Computed values

atomic I adsorbed on Si-terminated PtSi(011) (axes b < a < c) precovered with 5.1 F per nm², 1.58 nm² cell by rev-vdW-DF2 => minimum bond length from adsorbed-species iodine to surface platinum 2.80 Å